Ba3Sr3InGa2 intermetallic (P-62m); r²SCAN; Sr–Ga nearest-neighbor distance 3.23 Å; Ba–In nearest-neighbor distance 3.61 Å
NpIn2I4Br2 (C2/m); r²SCAN+rVV10; Np–Br nearest-neighbor distance 2.72 Å; Np–I nearest-neighbor distance 3.00 Å; In–Br nearest-neighbor distance 3.34 Å
C5H4ClNO (Fdd2); r²SCAN+rVV10; H–O nearest-neighbor distance 1.01 Å; C–H nearest-neighbor distance 1.08 Å; C–N nearest-neighbor distance 1.32 Å; C–O nearest-neighbor distance 1.33 Å; C–Cl nearest-neighbor distance 1.73 Å
CsF5 (P63/mmc); r²SCAN; smallest fluorine–fluorine separation d_min 1.40 Å; Cs–F nearest-neighbor distance 2.86 Å
Ba2PdZn4Ga3 (P-4m2); r²SCAN; Pd–Zn nearest-neighbor distance 2.59 Å; Zn–Ga nearest-neighbor distance 2.59 Å; Ba–Ga nearest-neighbor distance 3.45 Å
BaZn2Ga3 intermetallic (P6/mmm); r²SCAN; Zn–Ga nearest-neighbor distance 2.68 Å; Ba–Zn nearest-neighbor distance 3.38 Å
barium scandium protactinium sulfide Ba2ScPaS6 (P2_1/c); r²SCAN+rVV10; Sc–S nearest-neighbor distance 2.56 Å; Pa–S nearest-neighbor distance 2.61 Å; Ba–S nearest-neighbor distance 3.17 Å
rubidium tungsten fluoride Rb3WF6 (P4/mnc); r²SCAN+U; W–F nearest-neighbor distance 2.08 Å; Rb–F nearest-neighbor distance 2.66 Å
WSrON2 (P2_1/c); r²SCAN; W–N nearest-neighbor distance 1.81 Å; W–O nearest-neighbor distance 1.97 Å; Sr–O nearest-neighbor distance 2.57 Å
Pd4Cu2Ag3 intermetallic (C2/m); r²SCAN; Pd–Cu nearest-neighbor distance 2.72 Å; Pd–Ag nearest-neighbor distance 2.73 Å
Cs2TlRuOF5 (I4mm); r²SCAN; Ru–O nearest-neighbor distance 1.78 Å; Ru–F nearest-neighbor distance 2.01 Å; Tl–O nearest-neighbor distance 2.64 Å; Cs–F nearest-neighbor distance 3.28 Å
MgPd14Sn (P4/mmm); r²SCAN; Mg–Pd nearest-neighbor distance 2.77 Å; smallest palladium–palladium separation d_min 2.78 Å; Pd–Sn nearest-neighbor distance 2.78 Å
sodium manganese chromium selenide Na4Mn3CrSe8 (R-3m); r²SCAN; Cr–Se nearest-neighbor distance 2.57 Å; Mn–Se nearest-neighbor distance 2.61 Å; Na–Se nearest-neighbor distance 2.96 Å
strontium phosphide SrP4 (P2_1/c); r²SCAN+rVV10; smallest phosphorus–phosphorus separation d_min 2.16 Å; Sr–P nearest-neighbor distance 3.01 Å
barium holmium telluride BaHo2Te4 (Pnma); r²SCAN+rVV10; Ho–Te nearest-neighbor distance 3.02 Å; Ba–Te nearest-neighbor distance 3.52 Å
La3ScZn4 intermetallic (P4/mmm); r²SCAN; smallest zinc–zinc separation d_min 2.82 Å; Sc–Zn nearest-neighbor distance 2.91 Å; La–Zn nearest-neighbor distance 3.21 Å